Relaxed structures from a DFT study of these cases:
- C on O's site with added H near the interface of amorphous Al2O3 on β-Ga2O3(-201)
- C on O's site near the interface of amorphous Al2O3 on β-Ga2O3(-201)

They can include metastable forms and reference structures, such as a clean host or a free molecule. Learned potentials proposed many of the starting structures, and made any amorphous part.

A periodic cell (Al48CGa60O161, charge +1, net moment 1 μB), relaxed in r2SCAN:
270
Lattice="10.5862 0 0 0.3246 10.5813 0 0 0 25.3893" pbc="T T T"
Al 0.472 9.93 0.024
Ga 5.984 8.678 0.127
Ga 3.698 6.653 0.209
Ga 9.897 2.253 0.343
Ga 7.845 0.139 0.417
Ga 1.707 4.231 0.44
O 3.395 4.852 0.825
O 5.464 6.938 0.792
O 7.619 9.073 1.041
O 1.003 2.67 1.093
O 0.414 5.51 1.071
O 4.777 9.945 1.104
O 9.608 0.465 1.182
O 3.895 1.907 1.237
O 6.227 4.015 1.154
O 8.407 6.134 1.161
O 6.669 1.427 1.265
O 2.633 7.683 1.282
O 10.513 8.482 1.298
O 1.867 10.425 1.311
O 8.844 3.385 1.414
Ga 6.48 5.878 2.017
Ga 4.36 3.758 2.081
Ga 2.103 1.597 2.225
Ga 1.063 7.174 2.232
Ga 8.719 8.01 2.166
Ga 3.233 9.266 2.16
Ga 5.089 0.784 2.405
Ga 7.295 2.898 2.469
Ga 9.412 4.943 2.472
Ga 10.879 10.103 2.62
O 4.966 5.298 3.138
O 2.795 3.2 3.18
O 7.151 7.35 3.157
O 3.339 0.379 3.296
O 5.527 2.522 3.32
O 9.925 6.708 3.253
O 7.692 4.637 3.351
O 2.096 6.025 3.43
O 4.308 8.182 3.422
O 1.525 8.821 3.397
O 9.3 9.422 3.441
O 0.664 1.066 3.495
O 6.472 10.248 3.503
O 8.351 1.765 3.59
O 10.551 3.932 3.574
Ga 3.807 6.489 3.95
Ga 6.013 8.524 3.998
Ga 7.83 0.084 4.097
Ga 10.039 2.262 4.12
Ga 1.689 4.353 4.075
Ga 3.22 0.524 5.145
Ga 9.788 6.881 5.118
Ga 5.404 2.648 5.164
Ga 7.584 4.783 5.194
Ga 1.431 8.94 5.232
O 4.918 0.965 5.712
O 7.098 3.092 5.734
O 9.289 5.213 5.729
O 0.881 7.275 5.741
O 3.106 9.436 5.759
O 7.748 0.22 5.931
O 1.528 4.486 5.946
O 6.439 5.978 5.942
O 3.688 6.6 5.87
O 5.888 8.706 5.893
O 2.126 1.715 6.014
O 9.919 2.399 5.977
O 4.27 3.821 5.984
O 8.644 8.046 5.951
O 10.862 10.158 5.973
Ga 8.188 2.006 6.91
Ga 4.88 5.402 6.929
Ga 6.301 10.433 6.89
Ga 0.55 1.126 6.984
Ga 2.713 3.266 7.005
Ga 10.316 4.155 6.98
Ga 1.924 6.236 6.96
Ga 7.091 7.493 6.96
Ga 4.121 8.36 6.952
Ga 9.282 9.586 6.951
O 9.371 0.757 7.936
O 6.644 1.371 7.869
O 0.945 2.906 8.001
O 8.74 3.577 8.004
O 3.125 5.02 8.009
O 0.372 5.667 8.01
O 5.293 7.126 7.978
O 2.552 7.787 7.963
O 7.476 9.229 7.985
O 4.762 9.904 7.995
O 5.929 4.357 8.199
O 8.109 6.448 8.233
O 10.301 8.54 8.216
O 1.591 0.094 8.258
O 3.807 2.229 8.311
Ga 5.561 2.615 8.56
Ga 3.297 0.522 8.784
Ga 7.609 4.792 8.823
Ga 9.809 6.87 8.786
Ga 1.409 8.982 8.759
Ga 9.046 0.957 9.765
Ga 0.74 3.036 9.846
Ga 5.166 7.24 9.836
Ga 7.295 9.419 9.844
Ga 2.987 5.125 9.874
O 6.41 2.62 10.302
O 0.178 1.375 10.414
O 2.473 3.429 10.411
O 4.702 5.546 10.435
O 6.818 7.751 10.447
O 8.998 9.834 10.402
C 7.832 2.344 10.473
O 10.236 4.293 10.621
O 3.973 8.418 10.602
O 1.24 9.104 10.626
O 5.807 0.02 10.697
O 3.096 0.682 10.663
O 7.443 5.056 10.699
O 1.842 6.329 10.668
O 9.674 7.027 10.658
Ga 1.257 0.268 11.59
Ga 8.673 3.729 11.643
Ga 10.052 8.759 11.628
Ga 4.578 9.935 11.611
Ga 0.26 5.795 11.688
Ga 7.887 6.697 11.694
Ga 2.422 7.87 11.669
Ga 3.297 2.397 11.783
Ga 5.748 4.672 11.805
Ga 6.36 1.478 11.922
O 4.104 3.956 12.534
O 10.674 10.267 12.645
O 4.645 1.283 12.741
O 1.832 1.776 12.701
O 8.528 8.191 12.679
O 2.85 9.62 12.659
O 6.766 3.315 12.796
O 1.296 4.666 12.836
O 9.101 5.421 12.769
O 6.332 6.157 12.784
O 0.678 7.538 12.777
O 7.524 0.43 12.883
O 9.642 2.599 12.853
O 3.461 6.837 12.936
O 5.646 8.956 12.869
Ga 9.228 0.903 13.385
Ga 0.722 3.046 13.441
Ga 2.955 5.15 13.446
Ga 5.115 7.327 13.523
Ga 7.352 9.324 13.458
Al 2.741 9.764 14.435
Al 4.617 1.236 14.589
Al 6.838 3.41 14.597
Al 9.094 5.525 14.6
Al 0.531 7.661 14.602
O 4.4 10.177 14.936
O 6.261 1.765 15
O 1.249 0.278 15.15
O 8.506 3.905 15.075
O 10.74 5.988 15.103
O 9.056 0.997 15.206
O 5.614 4.568 15.233
O 2.848 5.053 15.247
O 2.134 8.261 15.156
O 0.693 2.956 15.255
O 7.973 6.707 15.324
O 7.23 9.503 15.281
O 3.472 2.345 15.368
O 5.283 7.401 15.356
O 9.953 8.773 15.405
Al 1.802 1.738 16.039
Al 6.4 6.108 15.963
Al 7.272 0.696 16.142
Al 4.023 3.928 16.126
Al 9.598 2.766 16.24
Al 5.524 9.075 16.2
Al 10.467 10.372 16.194
Al 1.319 5.176 16.45
Al 8.434 8.304 16.45
O 7.927 2.299 17.042
Al 2.308 8.333 16.973
O 5.593 0.158 17.052
O 0.075 1.402 17.141
O 10.442 4.204 17.203
O 1.469 6.802 17.332
O 3.915 9.074 17.268
O 8.687 10.225 17.256
O 2.629 4.21 17.435
O 6.913 5.256 17.411
O 6.719 8.091 17.356
O 1.009 9.485 17.455
O 2.569 1.06 17.561
O 5.067 3.518 17.673
O 9.286 7.197 17.713
Al 4.053 0.162 17.938
Al 6.948 3.411 18.114
Al 1.041 0.447 18.309
Al 8.201 5.937 18.382
Al 3.789 4.123 18.738
Al 0.309 7.417 18.703
Al 7.777 0.522 18.859
Al 10.198 4.101 18.94
O 8.444 4.246 19.002
Al 6.609 8.261 19.137
O 6.611 1.902 19.169
O 10.686 5.745 19.565
O 2.087 7.899 19.618
O 4.351 0.445 19.678
O 4.164 5.566 19.666
O 7.469 6.799 19.736
O 4.905 8.341 19.718
O 7.53 9.622 19.73
O 9.144 0.68 19.897
O 0.458 2.863 19.86
O 10.288 8.581 19.93
O 1.163 0.163 19.97
O 3.472 2.937 20.004
Al 3.592 7.176 20.126
Al 5.2 2.062 20.285
Al 1.929 3.062 20.829
Al 4.404 9.711 20.808
Al 10.526 1.264 20.919
Al 1.223 9.093 20.861
Al 9.052 9.591 20.887
O 5.807 3.715 20.961
Al 5.025 5.296 21.342
Al 0.322 5.819 21.314
Al 7.982 6.486 21.409
O 1.658 4.654 21.674
O 9.239 5.23 21.844
O 4.082 6.856 21.808
O 2.908 9.414 21.774
O 8.644 8.022 21.936
O 10.597 10.229 21.932
O 5.395 1.469 21.979
O 1.569 1.814 21.961
O 0.907 7.323 22.003
O 6.403 6.229 22.087
O 5.538 9.31 22.093
O 9.497 2.2 22.241
O 8.143 10.545 22.324
Al 6.159 0.062 22.751
Al 5.609 3.13 22.762
O 4.29 4.4 22.766
Al 5.483 7.634 22.834
Al 8.896 3.727 22.9
Al 9.26 0.64 23.223
Al 2.65 4.751 23.172
O 7.197 3.695 23.488
Al 3.108 9.398 23.563
Al 1.745 1.709 23.683
Al 0.986 7.362 23.738
Al 8.63 8.28 23.685
O 6.921 7.955 23.998
O 3.062 0.52 24.103
O 2.07 3.396 24.154
O 2.196 6.12 24.22
O 9.873 7.03 24.241
O 4.271 8.143 24.197
O 1.532 8.944 24.265
O 0.244 1.02 24.364
O 5.277 2.412 24.409
O 9.764 4.132 24.41
O 9.416 9.72 24.41
O 6.207 10.492 24.507
O 8.27 1.667 24.681
Al 4.496 0.965 25.141
Al 6.828 2.873 25.139
Al 9.596 5.645 25.295

A periodic cell (Al48CGa60O161, net moment 2 μB), relaxed in r2SCAN:
270
Lattice="10.5862 0 0 0.3246 10.5813 0 0 0 25.3893" pbc="T T T"
Al 0.473 9.935 0.02
Ga 5.981 8.68 0.112
Ga 3.693 6.653 0.199
Ga 9.895 2.255 0.336
Ga 7.846 0.14 0.415
Ga 1.709 4.232 0.435
O 3.4 4.851 0.803
O 5.463 6.937 0.766
O 7.615 9.074 1.031
O 1.005 2.665 1.073
O 0.418 5.514 1.056
O 4.783 9.948 1.095
O 9.606 0.469 1.173
O 3.905 1.907 1.233
O 6.23 4.009 1.151
O 8.401 6.112 1.151
O 6.671 1.425 1.264
O 2.622 7.69 1.257
O 10.499 8.495 1.298
O 1.866 10.429 1.297
O 8.838 3.372 1.415
Ga 6.477 5.871 1.989
Ga 4.36 3.758 2.076
Ga 3.225 9.27 2.145
Ga 2.102 1.598 2.218
Ga 1.058 7.178 2.223
Ga 8.715 8.024 2.171
Ga 5.095 0.786 2.413
Ga 7.295 2.887 2.479
Ga 9.396 4.941 2.478
Ga 10.859 10.111 2.624
O 2.79 3.206 3.148
O 4.966 5.303 3.108
O 7.153 7.336 3.125
O 9.915 6.718 3.24
O 3.348 0.379 3.291
O 5.539 2.514 3.345
O 7.694 4.605 3.378
O 2.095 6.029 3.41
O 4.305 8.18 3.389
O 1.515 8.826 3.381
O 0.659 1.073 3.474
O 9.272 9.453 3.459
O 6.476 10.256 3.534
O 8.341 1.772 3.633
O 10.552 3.931 3.559
Ga 3.808 6.487 3.935
Ga 6.015 8.511 3.95
Ga 10.044 2.264 4.131
Ga 1.691 4.357 4.056
Ga 7.818 0.107 4.188
Ga 3.23 0.518 5.144
Ga 9.773 6.902 5.112
Ga 5.417 2.646 5.201
Ga 7.604 4.735 5.227
Ga 1.413 8.948 5.22
O 9.303 5.225 5.721
O 0.874 7.279 5.73
O 3.101 9.424 5.737
O 4.933 0.96 5.764
O 5.887 8.65 5.848
O 7.089 3.065 5.877
O 4.255 3.845 5.93
O 1.529 4.494 5.926
O 6.448 5.95 5.929
O 3.685 6.605 5.853
O 8.625 8.082 5.941
O 10.822 10.168 5.931
O 2.114 1.723 5.954
O 9.932 2.403 5.982
O 7.65 0.325 6.065
Ga 6.245 10.283 6.808
Ga 4.877 5.397 6.913
Ga 1.927 6.235 6.946
Ga 4.09 8.323 6.941
Ga 0.574 1.116 6.958
Ga 8.263 2.07 7.043
Ga 2.72 3.254 6.973
Ga 10.373 4.176 6.959
Ga 7.096 7.45 6.953
Ga 9.285 9.588 6.984
O 9.413 0.735 7.939
O 0.97 2.891 7.987
O 8.845 3.641 7.997
O 3.136 5.006 7.984
O 0.407 5.669 8.022
O 5.304 7.133 7.959
O 2.558 7.758 7.972
O 7.475 9.268 7.985
O 4.762 9.873 7.954
O 1.613 0.051 8.199
O 3.829 2.164 8.176
O 5.919 4.403 8.208
O 8.128 6.444 8.22
O 10.321 8.521 8.204
Ga 3.309 0.492 8.779
O 7.004 1.93 8.828
Ga 7.633 4.772 8.793
Ga 9.825 6.857 8.802
Ga 1.428 8.962 8.781
Ga 5.333 2.84 8.92
Ga 9.266 0.812 9.817
Ga 0.745 3.034 9.839
Ga 2.942 5.152 9.848
Ga 5.148 7.244 9.828
Ga 7.334 9.361 9.86
C 7.682 1.88 10.08
O 0.334 1.323 10.392
O 2.441 3.473 10.411
O 4.631 5.589 10.447
O 6.84 7.673 10.411
O 9.065 9.709 10.389
O 3.105 0.638 10.632
O 10.168 4.221 10.641
O 3.97 8.42 10.607
O 1.251 9.08 10.638
O 6.095 10.508 10.586
O 5.141 2.864 10.74
O 7.442 4.888 10.663
O 1.795 6.335 10.662
O 9.65 6.965 10.67
Ga 1.344 0.257 11.626
Ga 6.405 1.512 11.604
Ga 4.597 9.956 11.628
Ga 3.466 2.428 11.701
Ga 8.614 3.774 11.735
Ga 0.242 5.76 11.673
Ga 7.847 6.654 11.701
Ga 2.436 7.859 11.66
Ga 10.071 8.708 11.679
Ga 5.62 4.545 11.758
O 10.686 10.271 12.631
O 4.711 1.175 12.713
O 1.938 1.794 12.655
O 9.639 2.535 12.733
O 6.923 3.319 12.735
O 4.069 3.964 12.743
O 6.293 6.071 12.712
O 8.498 8.166 12.679
O 2.858 9.601 12.674
O 7.487 0.438 12.789
O 9.08 5.42 12.786
O 0.662 7.525 12.793
O 5.646 8.899 12.841
O 1.237 4.67 12.862
O 3.422 6.842 12.963
Ga 9.177 0.867 13.342
Ga 0.744 2.982 13.359
Ga 7.329 9.353 13.408
Ga 2.896 5.16 13.486
Ga 5.121 7.265 13.483
Al 2.772 9.731 14.442
Al 4.644 1.216 14.514
Al 6.867 3.385 14.54
Al 9.118 5.507 14.614
Al 0.544 7.647 14.606
O 4.427 10.158 14.942
O 6.276 1.762 14.987
O 1.269 0.241 15.144
O 8.534 3.875 15.059
O 10.754 5.982 15.124
O 9.056 0.978 15.173
O 0.681 2.894 15.186
O 5.648 4.535 15.216
O 2.147 8.236 15.166
O 2.844 5.06 15.292
O 7.988 6.683 15.324
O 5.305 7.375 15.326
O 7.24 9.498 15.25
O 3.497 2.315 15.353
O 9.964 8.758 15.397
Al 6.409 6.077 15.934
Al 1.825 1.718 15.996
Al 7.28 0.679 16.112
Al 4.038 3.898 16.102
Al 9.62 2.735 16.204
Al 5.54 9.062 16.167
Al 10.48 10.358 16.168
Al 8.439 8.298 16.426
Al 1.343 5.172 16.464
O 7.951 2.269 17.045
Al 2.324 8.319 16.974
O 5.622 0.139 17.054
O 0.084 1.381 17.116
O 10.47 4.174 17.177
O 8.701 10.209 17.231
O 1.486 6.791 17.35
O 6.732 8.086 17.337
O 3.931 9.058 17.261
O 2.629 4.173 17.445
O 6.914 5.248 17.401
O 2.58 1.044 17.538
O 1.016 9.464 17.451
O 5.078 3.507 17.662
O 9.294 7.191 17.701
Al 4.071 0.153 17.912
Al 6.96 3.401 18.087
Al 1.055 0.436 18.284
Al 8.2 5.937 18.365
Al 3.802 4.111 18.727
Al 0.31 7.42 18.689
Al 7.786 0.529 18.82
Al 10.211 4.096 18.913
O 8.457 4.246 18.979
Al 6.618 8.267 19.113
O 6.619 1.906 19.161
O 10.694 5.741 19.55
O 2.099 7.904 19.617
O 4.358 0.442 19.66
O 4.172 5.559 19.656
O 7.474 6.801 19.722
O 4.916 8.336 19.707
O 7.538 9.627 19.707
O 0.462 2.865 19.85
O 9.143 0.683 19.88
O 10.293 8.581 19.92
O 1.164 0.167 19.951
O 3.485 2.933 20.003
Al 3.602 7.172 20.112
Al 5.21 2.06 20.274
Al 1.935 3.06 20.816
Al 1.228 9.098 20.846
Al 4.409 9.71 20.79
Al 10.526 1.267 20.899
Al 9.053 9.599 20.867
O 5.816 3.714 20.959
Al 5.031 5.293 21.333
Al 0.326 5.815 21.299
Al 7.987 6.49 21.394
O 1.664 4.653 21.661
O 9.241 5.232 21.832
O 4.088 6.855 21.796
O 2.913 9.422 21.763
O 8.646 8.027 21.923
O 10.599 10.233 21.915
O 5.397 1.468 21.97
O 1.571 1.815 21.95
O 0.904 7.32 21.992
O 6.408 6.232 22.075
O 5.546 9.311 22.074
O 9.497 2.203 22.228
O 8.146 10.548 22.31
Al 6.162 0.062 22.739
Al 5.612 3.129 22.757
O 4.294 4.4 22.758
Al 5.485 7.638 22.82
Al 8.895 3.728 22.89
Al 9.262 0.641 23.211
Al 2.652 4.752 23.161
O 7.198 3.696 23.482
Al 3.107 9.404 23.552
Al 1.745 1.712 23.674
Al 0.984 7.363 23.727
Al 8.633 8.28 23.674
O 6.923 7.958 23.984
O 3.063 0.525 24.096
O 2.069 3.399 24.141
O 2.2 6.126 24.201
O 9.872 7.03 24.234
O 4.273 8.154 24.178
O 1.528 8.947 24.252
O 0.243 1.02 24.35
O 5.281 2.411 24.403
O 9.761 4.13 24.402
O 9.417 9.721 24.398
O 6.207 10.492 24.494
O 8.268 1.665 24.671
Al 4.5 0.963 25.14
Al 6.832 2.871 25.138
Al 9.598 5.641 25.289

A periodic cell (Al48CGa60O161, net moment 2 μB), relaxed in r2SCAN:
270
Lattice="10.5862 0 0 0.3246 10.5813 0 0 0 25.3893" pbc="T T T"
Al 0.459 9.92 0.02
Ga 5.969 8.665 0.114
Ga 3.681 6.639 0.201
Ga 9.881 2.237 0.343
Ga 7.827 0.126 0.407
Ga 1.695 4.218 0.434
O 3.386 4.836 0.806
O 5.45 6.922 0.766
O 7.606 9.056 1.023
O 0.987 2.657 1.082
O 0.404 5.496 1.064
O 4.764 9.935 1.087
O 9.589 0.451 1.172
O 3.895 1.892 1.23
O 6.216 3.998 1.154
O 8.388 6.107 1.156
O 6.658 1.413 1.26
O 2.611 7.677 1.26
O 10.486 8.471 1.293
O 1.844 10.415 1.304
O 8.823 3.359 1.418
Ga 6.457 5.864 2.003
Ga 4.354 3.738 2.068
Ga 3.214 9.254 2.148
Ga 2.077 1.576 2.217
Ga 1.041 7.166 2.221
Ga 8.691 7.997 2.169
Ga 5.071 0.77 2.413
Ga 7.277 2.869 2.48
Ga 9.382 4.917 2.479
Ga 10.841 10.094 2.624
O 2.781 3.177 3.139
O 4.945 5.284 3.112
O 7.123 7.33 3.139
O 3.31 0.362 3.281
O 5.525 2.497 3.345
O 9.898 6.681 3.251
O 7.676 4.596 3.375
O 2.079 6.011 3.402
O 4.287 8.165 3.4
O 1.493 8.807 3.383
O 9.261 9.412 3.441
O 0.62 1.063 3.491
O 6.452 10.224 3.497
O 8.315 1.747 3.633
O 10.518 3.907 3.601
Ga 3.791 6.472 3.937
Ga 1.68 4.33 4.015
Ga 5.988 8.502 4
Ga 7.794 0.062 4.137
Ga 9.999 2.239 4.182
Ga 3.171 0.505 5.137
Ga 9.755 6.846 5.121
Ga 5.403 2.606 5.206
Ga 7.559 4.729 5.22
Ga 1.384 8.923 5.222
O 4.875 0.922 5.705
O 0.856 7.245 5.729
O 3.063 9.41 5.741
O 9.26 5.17 5.778
O 7.085 3.064 5.87
O 4.231 3.807 5.922
O 1.548 4.464 5.892
O 6.402 5.935 5.931
O 3.664 6.59 5.854
O 8.599 8.005 5.94
O 5.855 8.676 5.889
O 10.789 10.138 5.937
O 7.672 0.197 5.981
O 2.034 1.701 5.959
O 9.804 2.426 6.068
Ga 10.478 4.147 6.832
Ga 4.836 5.363 6.913
Ga 4.095 8.327 6.931
Ga 6.218 10.4 6.942
Ga 0.501 1.084 6.987
Ga 8.055 1.863 7.032
Ga 2.714 3.214 6.968
Ga 1.926 6.241 6.957
Ga 7.05 7.449 6.958
Ga 9.249 9.516 6.965
O 9.35 0.683 7.947
O 6.471 1.334 7.984
O 0.874 2.888 7.995
O 3.099 5.001 7.972
O 0.366 5.616 7.984
O 5.293 7.1 7.973
O 2.547 7.752 7.973
O 7.468 9.178 7.983
O 4.703 9.838 7.993
O 1.542 0.017 8.205
O 3.703 2.152 8.21
O 5.814 4.305 8.2
O 8.106 6.316 8.19
O 10.282 8.452 8.205
Ga 3.232 0.464 8.769
Ga 5.394 2.598 8.768
Ga 9.788 6.78 8.814
Ga 1.38 8.918 8.783
O 8.198 3.117 8.877
Ga 7.384 4.839 8.946
Ga 9.292 0.837 9.825
Ga 2.992 5.176 9.843
Ga 5.173 7.297 9.835
Ga 7.364 9.403 9.839
Ga 0.793 3.061 9.866
C 8.256 2.441 10.122
O 0.404 1.331 10.382
O 2.506 3.491 10.395
O 4.676 5.63 10.445
O 6.861 7.733 10.429
O 9.078 9.774 10.401
O 5.891 0.042 10.613
O 3.151 0.657 10.63
O 5.306 2.809 10.635
O 10.274 4.326 10.613
O 4.014 8.48 10.614
O 1.268 9.096 10.64
O 1.849 6.373 10.656
O 9.666 7.008 10.673
O 7.394 5.047 10.768
Ga 1.387 0.293 11.642
Ga 8.68 3.736 11.635
Ga 4.659 10.013 11.612
Ga 6.418 1.604 11.676
Ga 3.526 2.449 11.652
Ga 0.284 5.81 11.691
Ga 2.474 7.897 11.658
Ga 10.107 8.746 11.67
Ga 5.687 4.612 11.763
Ga 7.876 6.702 11.756
O 10.726 10.306 12.632
O 7.567 0.524 12.742
O 4.737 1.214 12.717
O 2.003 1.838 12.65
O 6.913 3.31 12.733
O 4.127 3.99 12.67
O 8.54 8.23 12.688
O 2.888 9.634 12.673
O 9.727 2.61 12.79
O 9.117 5.44 12.778
O 6.319 6.128 12.787
O 0.691 7.553 12.793
O 5.695 8.971 12.834
O 1.311 4.715 12.861
O 3.467 6.887 12.959
Ga 9.256 0.939 13.345
Ga 0.829 3.035 13.383
Ga 7.38 9.438 13.392
Ga 2.974 5.191 13.469
Ga 5.151 7.346 13.494
Al 2.787 9.758 14.442
Al 4.66 1.236 14.523
Al 6.887 3.396 14.537
Al 9.14 5.518 14.597
Al 0.565 7.663 14.607
O 4.445 10.178 14.941
O 6.298 1.771 14.981
O 1.291 0.276 15.143
O 8.547 3.894 15.061
O 0.19 5.995 15.118
O 9.085 1.005 15.175
O 0.732 2.944 15.212
O 5.665 4.544 15.209
O 2.166 8.261 15.165
O 7.266 9.542 15.235
O 2.887 5.081 15.276
O 8.015 6.702 15.318
O 5.328 7.409 15.336
O 3.522 2.336 15.356
O 9.988 8.778 15.4
Al 6.432 6.09 15.91
Al 1.85 1.746 16.01
Al 7.303 0.7 16.113
Al 4.063 3.919 16.1
Al 9.638 2.759 16.206
Al 5.564 9.087 16.17
Al 10.501 10.379 16.171
Al 1.358 5.177 16.447
Al 8.465 8.312 16.423
O 7.965 2.288 17.042
Al 2.341 8.334 16.973
O 5.638 0.16 17.054
O 0.104 1.403 17.12
O 10.474 4.196 17.182
O 8.721 10.229 17.231
O 1.505 6.802 17.343
O 6.76 8.119 17.333
O 3.948 9.077 17.262
O 2.641 4.18 17.429
O 6.925 5.269 17.387
O 1.039 9.486 17.448
O 2.601 1.064 17.547
O 5.091 3.525 17.662
O 9.313 7.203 17.7
Al 4.088 0.167 17.915
Al 6.97 3.416 18.085
Al 1.072 0.453 18.286
Al 8.211 5.952 18.354
Al 3.804 4.115 18.722
Al 0.327 7.422 18.69
Al 7.793 0.537 18.822
Al 10.214 4.106 18.915
O 8.46 4.261 18.978
Al 6.627 8.277 19.109
O 6.627 1.917 19.158
O 10.704 5.747 19.553
O 2.104 7.91 19.616
O 4.369 0.446 19.664
O 4.171 5.56 19.656
O 7.482 6.811 19.714
O 4.923 8.338 19.705
O 7.544 9.636 19.708
O 9.148 0.689 19.884
O 0.464 2.871 19.85
O 10.3 8.587 19.918
O 1.17 0.175 19.952
O 3.486 2.935 19.997
Al 3.607 7.175 20.11
Al 5.218 2.064 20.274
Al 1.938 3.061 20.816
Al 1.232 9.105 20.844
Al 4.413 9.711 20.79
Al 10.528 1.272 20.902
Al 9.057 9.601 20.866
O 5.814 3.715 20.963
Al 5.028 5.293 21.334
Al 0.327 5.814 21.302
Al 7.987 6.49 21.387
O 1.664 4.65 21.665
O 9.24 5.23 21.831
O 4.088 6.856 21.794
O 2.915 9.422 21.762
O 8.646 8.025 21.921
O 10.602 10.235 21.916
O 5.399 1.468 21.97
O 1.571 1.816 21.951
O 0.905 7.317 21.995
O 6.408 6.231 22.066
O 5.548 9.31 22.075
O 9.497 2.203 22.232
O 8.146 10.549 22.308
Al 6.163 0.061 22.739
Al 5.609 3.127 22.759
O 4.291 4.4 22.761
Al 5.484 7.635 22.818
Al 8.892 3.728 22.892
Al 9.261 0.638 23.211
Al 2.648 4.744 23.166
O 7.194 3.692 23.486
Al 3.103 9.397 23.553
Al 1.739 1.703 23.674
Al 0.979 7.357 23.728
Al 8.627 8.271 23.673
O 6.917 7.948 23.984
O 3.058 0.518 24.096
O 2.062 3.39 24.145
O 2.193 6.118 24.206
O 9.866 7.022 24.235
O 4.27 8.148 24.177
O 1.525 8.94 24.253
O 0.238 1.012 24.354
O 5.275 2.404 24.403
O 9.753 4.128 24.406
O 9.412 9.713 24.393
O 6.209 10.486 24.495
O 8.261 1.657 24.671
Al 4.496 0.954 25.138
Al 6.825 2.863 25.14
Al 9.587 5.637 25.294
